First-principles data

near-interface V_O in a SiO$_2$/Si$_3$N$_4$ stack (0.2 Å into the amorphous Si3N4 from interface 1, at a site bonded to 2 Si, Fermi level at the VBM of amorphous Si3N4, against O2 molecules) was studied in HSE06 (remark: one site in one model; the defect moves or rebonds away from this site; not checked against measurements), where its formation energy (charge +1) equals 5.92 eV.
the gas-phase abstraction Pt(CH3)3Cp + H → Pt(CH2)(CH3)2Cp + H2 was studied in PW6B95-D3(BJ)//ωB97X-D3(BJ) (remark: the same calculation in ωB97M-V missed its lab check on activation energies), where its activation enthalpy at 298 K (from separated reactants, doublet path) equals 19.5 kJ/mol.
the gas-phase dissociative ionization e⁻ + SiF3(OPh) → SiF3⁺ + OPh + 2 e⁻ was studied in PBE0-D3(BJ)//ωB97X-D3(BJ) (remark: not checked against measurements), where its thermochemical threshold energy at 0 K equals 13.57 eV.
A surface Mo atom (bonded to 10 Mo, and to Si of the adsorbate; level with the adsorbate-free surface's top heavy atom) beside the adsorbed product of the step SiMe3(NMe2) → SiMe3* + NMe2* on clean Mo(110) surface (coverage 0.89 per nm²) was studied in RPBE ΔSCF on r2SCAN+rVV10 geometries (remark: its lab check passed, but had no case like this; the product may have lower forms), where its core-level Mo 3d5/2 binding energy (from the Fermi level, calibrated to one measured line) equals 227.58 eV and its core-level Mo 3d5/2 binding-energy shift (relative to the substrate's own line) equals -0.32 eV.
Within r2SCAN on r2SCAN+rVV10 geometries, a surface F atom (bonded to Al of the adsorbate; accepting an H bond from N; 0.8 Å above the adsorbate-free surface's top heavy atom) beside reacted AlMe3 (split into C2H6AlF (with F from the slab, with no bond to the surface) and CH3 (on Si)) on β-Si3N4(0001) with 6.0 F and 6.0 NH per nm² (coverage 0.67 per nm²) (remark: other products may be lower) is found to have a Bader charge of F (ground state) of -0.87 e and a Bader charge of F (with the core hole, counting its charge) of -0.04 e.
Within r2SCAN+rVV10, wurtzite-structure Al$_{0.75}$Sc$_{0.25}$N with 18.8% cation-site occupancy by hafnium and 6.25% charge-compensating metal-site vacancies (stress-free, one quasi-random Al24Sc12Hf9N48 cell) is found to have a volume per cation site of 23.46 Å³, a c/a ratio of 1.348 and a mean internal parameter u of 0.4529.
Within TASK, O-vacancy defect near the interface of an amorphous HfO$_2$ film on amorphous In$_3$GaZn$_2$O$_8$ (2.9 Å into the amorphous In3GaZn2O8 from interface 1) (remark: one site in one model; shallow levels aren't counted; includes a wider rearrangement of the stack; a lower structure may be missing) is found to have a stable charge with the Fermi level at the VBM of amorphous In3GaZn2O8 of 2 e and a stable charge with the Fermi level at the CBM of amorphous In3GaZn2O8 of 0.00 e.
the SiCl$_3$OCH(CH$_3$)$_2$ adsorbate on the Si/Ti-terminated Ti$_5$Si$_3$(0001) facet was studied in detailed balance with unit sticking on optB88-vdW//rev-vdW-DF2 (remark: the same calculation in rev-vdW-DF2 missed its lab check on binding energies; the program warned about an electronic state; some starts fell apart, so it may be short-lived), where its log10 of the desorption rate constant in s⁻¹ (200 °C) equals -9.3, its log10 of the desorption rate constant in s⁻¹ (300 °C) equals -4.6 and its log10 of the desorption rate constant in s⁻¹ (400 °C) equals -1.3.
A vacancy on O's site in ZnInGaO4 (R3m) (ordered model, (1 Ga + 3 In)-coordinated O site, charge +2, no free-carrier scattering, 1e20 defects/cm³, averaged over directions) was studied in r2SCAN + T-matrix and Boltzmann transport (remark: this method missed its lab check on dopants that give free carriers; the defect's scattering is probably a little low; the real, disordered material conducts heat much less well; a lower structure may have been missed; this charge state may not be the stable one), where its lattice thermal conductivity at 200 K equals 33.5 W/(m K), its lattice thermal conductivity at 400 K equals 15.0 W/(m K) and its lattice thermal conductivity at 600 K equals 9.87 W/(m K).
An Ir atom (bonded to 6 C, and to 3 Ir of the surface) of intact adsorbed (1,3-cyclohexadiene)(methylcyclopentadienyl)iridium on clean Ir(111) surface (coverage 0.98 per nm²) was studied in r2SCAN ΔSCF on r2SCAN+rVV10 geometries (remark: its lab check passed, but had no case like this; partly dissociated, with a bond stretched by over 18%; less sure for a transition metal in a compound), where its core-level Ir 4f7/2 binding energy (from the Fermi level, calibrated to one measured line) equals 61.25 eV, its core-level Ir 4f7/2 binding-energy shift (relative to the substrate's own line) equals 0.44 eV, its initial-state part of the Ir 4f7/2 shift (relative to the substrate's own line) equals -0.02 eV and its final-state (screening) part of the Ir 4f7/2 shift (relative to the substrate's own line) equals 0.46 eV.
Within r2SCAN+rVV10//rev-vdW-DF2, the reaction Ru(Cp)* → Ru(cyclo[CCHCHCHCH])* + H* on Ru(0001) (remark: this method puts whole depositions too far uphill) is found to have a reaction energy (each species adsorbed separately) of -0.27 eV.
Within r2SCAN, a Zn atom (with a share of the trapped electrons; neighbours O at 1.95, 2.03 and 2.06 Å; nearest metal Ga at 2.42 Å; 1.85 Å from the defect) at an O vacancy (charge 0; the missing O was bonded to 1 In, 1 Ga and 2 Zn; nearest metals Ga at 1.8 Å, Zn at 1.9 Å, Zn at 2.4 Å, In at 2.5 Å and In at 3.4 Å) in In-Ga-Zn oxide (amorphous, 3:1:2 metal atomic ratio) (remark: such values missed their lab check; a learned potential made the glass) is found to have a quadrupole coupling C_Q of ⁶⁷Zn of 8.5 MHz and a field-gradient asymmetry η of 0.71.
Within transition-state theory on RPBE//r2SCAN+rVV10, the etch step (*O)3SiBr + HF(g) → (*O)3SiF + HBr(g) (HF replacing Br) on OH-terminated SiO$_2$(101) (α-cristobalite, single silanols, 4.9 OH nm⁻²) (1.63 nm² cell) (remark: r2SCAN+rVV10 missed its lab check on barriers) is found to have a log10 of the rate of crossing the barrier in s⁻¹ (from the gas at 1 Torr, per free site, 25 °C) of -19.8, a log10 of the rate of crossing the barrier in s⁻¹ (from the gas at 1 Torr, per free site, 250 °C) of -10.3, a log10 of the rate of crossing the barrier in s⁻¹ (from the gas at 1 Torr, per free site, 600 °C) of -5.1, a log10 of the rate constant of crossing the barrier in s⁻¹ (from the adsorbed state, 25 °C) of -13.4 and a log10 of the rate constant of crossing the barrier in s⁻¹ (from the adsorbed state, 250 °C) of -2.3.
N on O's site next to N on O's site in β-Ga2O3 (C2/m) (charge +1, spin 1/2, on the O site with 3 Ga at a mean 1.87 Å and the O site with 3 Ga at a mean 1.87 Å, about C2h symmetry, nucleus: O with 3 Ga at 1.84 to 1.95 Å, 3.18 Å from the atom with the most spin, mean of 4 alike) was studied in r2SCAN on HSE06 geometries (remark: this charge is never the stable one; in a test radical the isotropic part was over 25% off the all-electron value), where its isotropic ¹⁷O hyperfine coupling a equals -2.58 MHz and its axial ¹⁷O hyperfine coupling b (A∥ = a + 2b) equals -3.10 MHz.
Within r2SCAN+rVV10, one H2O molecule in Ta$_3$N$_5$ in the amorphous state (at one cell's lowest site, centred 2.05 Å from the nearest atom of the undisturbed glass, closest contact H to N 1.62 Å) (remark: not checked against measurements; a learned potential made the glass; bonds of the glass change; for the intact gas, which may also react with the glass) is found to have a solution energy (from the free gas, negative if bound) of -0.66 eV and a zero-point correction to the solution energy of 0.08 eV.
Within r2SCAN+rVV10//rev-vdW-DF2, the reaction CHNH* → CH* + NH* on Rh(111) (remark: the same calculation in rev-vdW-DF2 missed its lab check; the slab's lower magnetic state isn't used) is found to have an activation barrier from the adsorbed reactant of 1.02 eV.
the gas-phase reaction CuCp(C2H4) → CuCp + C2H4 was studied in a collision-limit estimate on CCSD(T)//PBE0-D3(BJ) (remark: not checked against measurements), where its log10 of an upper bound on the high-pressure rate constant in s⁻¹ (200 °C) equals -4.2, its log10 of an upper bound on the high-pressure rate constant in s⁻¹ (300 °C) equals -0.5 and its log10 of an upper bound on the high-pressure rate constant in s⁻¹ (400 °C) equals 2.1.
Al⁺ production from gas-phase AlF⁺ by loss of atomic fluorine was studied in ωB97M-V//ωB97X-D3(BJ) (remark: not checked against measurements), where its dissociation energy at 0 K equals 2.91 eV.
a Si dangling bond (backed by two O and one Ge) with added F near the interface of SiO2 on Ge(001) (1.1 Å into the amorphous SiO2 from interface 2) was studied in HSE06 (remark: one site in one model), where its net spin moment (charge state 0) equals 0.00 μB, its length of the F atom's shortest bond, to Si (charge state 0) equals 1.583 Å and its intrinsic atomic orbital (IAO) charge of the F atom (charge state 0) equals -0.53 e.
Within r2SCAN on HSE06 geometries, Y$_{i}$ in silicon (charge +1, spin 1, about C3v symmetry, nucleus: Si with 4 Si at 2.31 to 2.55 Å and 1 Y at 2.57 Å, 2.57 Å from the atom with the most spin, mean of 3 alike) (remark: the ground state is unsure; the isotropic part lacks core polarization) is found to have an isotropic ²⁹Si hyperfine coupling a of -33.7 MHz and an axial ²⁹Si hyperfine coupling b (A∥ = a + 2b) of -1.95 MHz.
Pt substituting for one Al atom at a depth of 2.1 Å in Al/Ni-terminated NiAl(110) was studied in rev-vdW-DF2, where its height of Pt above the clean surface's top atoms equals -2.15 Å, its displacement of Pt from the lattice site equals 0.02 Å, its distance from Pt to the nearest Ni equals 2.55 Å, its distance from Pt to the nearest Al equals 2.76 Å, its Bader charge of Pt equals -1.22 e and its largest displacement of a host atom equals 0.15 Å.
Within transition-state theory on rev-vdW-DF2//r2SCAN+rVV10, the reaction Ru(EtCp)2 → Ru(EtCp)* + EtCp* (Ru(EtCp)2 = bis(ethylcyclopentadienyl)ruthenium) on bare TiN(100) slab (1.16 nm² cell, gas at 10 Pa) (remark: this method missed its lab check on sticking probabilities; a structure isn't fully relaxed; its electronic state is in doubt; with estimated vibrations) is found to have a log10 of the net rate per site in s⁻¹, ignoring competing reactions (150 °C) of -15.4, a log10 of the net rate per site in s⁻¹, ignoring competing reactions (250 °C) of -12.7, a log10 of the net rate per site in s⁻¹, ignoring competing reactions (350 °C) of -10.8 and a log10 of the net rate per site in s⁻¹, ignoring competing reactions (450 °C) of -9.3.
Within PBE0-D3(BJ)//ωB97X-D3(BJ), the gas-phase dissociative electron attachment e⁻ + V(NH2)3 → V(NH2)2 + NH2⁻ (remark: not checked against measurements) is found to have a thermochemical threshold energy at 0 K of 2.81 eV.
gaseous HfMeCl2 (name: dichloro(methyl)hafnium) was studied in PBE0-D3(BJ)//ωB97X-D3(BJ) (remark: not checked against measurements), where its vertical ionization energy equals 7.67 eV, its adiabatic ionization energy equals 7.22 eV, its vertical electron affinity equals 0.91 eV, its adiabatic electron affinity equals 0.92 eV and its anion vertical detachment energy equals 1.02 eV.
tetragonal (P42/nmc) ZrO2 with Y on 12.5% of the cation sites and Mo on 6.25% of the cation sites (stress-free, one quasi-random Zr26Y4Mo2O64 cell) was studied in r2SCAN (remark: the same calculation in r2SCAN+rVV10 missed its lab check; the tetragonal cell is distorted, and is tetragonal only on average), where its mean static permittivity (at fixed strain) equals 37.1, its lowest principal static permittivity (at fixed strain) equals 23.4, its middle principal static permittivity (at fixed strain) equals 40.0 and its highest principal static permittivity (at fixed strain) equals 47.8.
the gas-phase ion-pair formation e⁻ + TiCl3(OtBu) → TiCl3⁻ + OtBu⁺ (rearranged) + e⁻ was studied in PBE0-D3(BJ)//ωB97X-D3(BJ) (remark: not checked against measurements), where its thermochemical threshold energy at 0 K equals 7.97 eV.
Within HSE06 on r2SCAN geometries, an In atom (bonded to 5 O; to 6 O without the defect; 2.22 Å from the defect) at an O vacancy (charge +2; the missing O was bonded to 3 In and 1 Ga; nearest metals In at 2.2 Å, In at 2.4 Å, Ga at 2.6 Å, In at 2.8 Å and In at 3.8 Å) in amorphous In-Ga-Zn oxide (In:Ga:Zn = 4:1:1) (remark: such values missed their lab check, which had only other elements; a learned potential made the glass; the sign means little, as η is near 1) is found to have a quadrupole coupling C_Q of ¹¹⁵In of 141 MHz.
Within r2SCAN-D4//ωB97X-D3(BJ), the gas-phase dissociative ionization e⁻ + SiMe3(OCH2CF3) → SiMe3 + OCH2CF3⁺ (rearranged) + 2 e⁻ (remark: not checked against measurements) is found to have a thermochemical threshold energy at 0 K of 12.77 eV.
Within r2SCAN+rVV10, Si on Se's site in GeAsSe (Pnna) is found to have a Bader charge of the Si atom (defect charge +2) of 0.68 e, a Bader charge of the Si atom (defect charge 0) of 0.48 e, a Bader charge of the Si atom (defect charge -1) of 0.27 e and a Bader charge of the Si atom (defect charge -2) of 0.34 e.
Within HSE06, Li$_{Sn}$ in rutile stannic oxide (P4$_2$/mnm) (remark: the host's gap may be too narrow) is found to have a transition level above valence band (-1/-2) of 1.54 eV, a transition level below conduction band (-1/-2) of 1.32 eV, a transition level above valence band (-2/-3) of 1.85 eV and a transition level below conduction band (-2/-3) of 1.01 eV.
Within transition-state theory on optB88-vdW//r2SCAN+rVV10 (no better than guessing on published processes), the initial uptake of tricarbonyl(trimethylenemethane)ruthenium after the inhibitor (dimethylamino)trimethylsilane (100 Pa; a full layer wherever it stays) on TiN(111) bearing a full monolayer of O on the next N sites, one third of them capped with H, vs. amorphous SiO$_2$ at 4.1 OH/nm² (precursor at 10 Pa) (remark: r2SCAN+rVV10 missed its lab check on sticking probabilities; first steps on ideal surfaces, not a film's selectivity; one patch of a glass that a learned potential made; the limits are for a further step that takes 1 s or no time; the reference surface relaxed to a lower form; the slab has a lower form; this approach missed its lab check on selectivity; uptake on SiO2 is rough; uptake on oxidised TiN is rough) is found to have a lower limit of log10 of the uptake rate on oxidised TiN over that on SiO2 (150 °C) of 19.3, a lower limit of log10 of the uptake rate on oxidised TiN over that on SiO2 (250 °C) of 15.7, a upper limit of log10 of the uptake rate on oxidised TiN over that on SiO2 (150 °C) of 23.8 and a upper limit of log10 of the uptake rate on oxidised TiN over that on SiO2 (250 °C) of 20.3.
An N atom (in N2; bonded to N) of reacted N2O (split into N2 (on Ti) and O (on Si and Ti)) on TiSi$_2$(001) (Strukturbericht C54, clean surface) (coverage 0.64 per nm²) was studied in PBEsol ΔSCF on r2SCAN+rVV10 geometries (remark: its lab check passed, but had no case like this; the thin slab distorts; the surface is metastable, as it has a lower form; other products may be lower), where its core-level N 1s binding energy (from the Fermi level, calibrated to one measured line) equals 398.85 eV.